{"compound": "Cd2SnGeO6", "space_group": "R3, #146", "system": "same cell size and shape as Zn2SnGeO6", "method": "PBEsol", "B0 [GPa]": 264}
{"compound": "L12 Pt3In", "space_group": "Pm-3m, #221", "method": "PBE", "B0 [GPa]": 199}
{"compound": "AuGaSTe", "space_group": "Pm, #6", "method": "PET-OMat-S (machine-learned potential)", "B0 [GPa]": 16}
{"compound": "Mg4CdO5", "space_group": "Immm, #71", "method": "PBEsol", "B0 [GPa]": 155}
{"compound": "ilmenite-type MgSnO3", "space_group": "R-3, #148", "method": "r2SCAN+D3(BJ)", "B0 [GPa]": 164}
{"compound": "Sr2HfRuO6", "space_group": "C2/m, #12", "method": "MACE-MPA-0 (machine-learned potential)", "B0 [GPa]": 157}
{"compound": "ZrTiH2", "space_group": "Pmm2, #25", "method": "PET-OMat-S (machine-learned potential)", "B0 [GPa]": 113}
{"compound": "In2GaAlO4", "space_group": "P-3m1, #164", "method": "SevenNet-l3i5 (machine-learned potential)", "B0 [GPa]": 113}
{"compound": "MoSb", "space_group": "Pm-3m, #221", "method": "revPBE", "B0 [GPa]": 153}
{"compound": "Fe2Co2PtNi3", "space_group": "P4mm, #99", "method": "EAM (force field)", "B0 [GPa]": 171}
{"compound": "Fe6CoPt", "space_group": "Amm2, #38", "method": "EAM (force field)", "B0 [GPa]": 210}
{"compound": "Ir2Cu", "space_group": "P4/mmm, #123", "method": "PET-OMat-S (machine-learned potential)", "B0 [GPa]": 211}
{"compound": "cubic Rb2S", "method": "LDA", "B0 [GPa]": 24}
{"compound": "Sn3Ge3As8", "space_group": "R-3m, #166", "method": "PBE", "B0 [GPa]": 53}
{"compound": "Ga4Al2N3As3", "space_group": "P3m1, #156", "method": "SevenNet-l3i5 (machine-learned potential)", "B0 [GPa]": 73}
{"compound": "Th2Zn", "space_group": "I4/mcm, #140", "method": "PET-OMat-S (machine-learned potential)", "B0 [GPa]": 67}
{"compound": "SnSiO4", "space_group": "C2, #5", "method": "SevenNet-0 (machine-learned potential)", "B0 [GPa]": 21}
{"compound": "InScN2", "space_group": "P3m1, #156", "method": "PBEsol", "B0 [GPa]": 139}
{"compound": "TaAl", "space_group": "P4/mmm, #123", "method": "SevenNet-0 (machine-learned potential)", "B0 [GPa]": 184}
{"compound": "WMoS2Se2", "space_group": "P-6m2", "method": "PET-OMAD-S+D3(BJ) (machine-learned potential)", "B0 [GPa]": 79}
{"compound": "NaMn2InTe4", "space_group": "I-42m, #121", "method": "MACE-MPA-0 (machine-learned potential)", "B0 [GPa]": 31}
{"compound": "PbGe", "space_group": "P6_3mc, #186", "method": "PBEsol", "B0 [GPa]": 42}
{"compound": "InAuAl2P4", "space_group": "Pmm2, #25", "method": "PET-OMAD-S (machine-learned potential)", "B0 [GPa]": 81}
{"compound": "NaZnAs", "space_group": "P4/nmm", "method": "PBEsol", "B0 [GPa]": 43}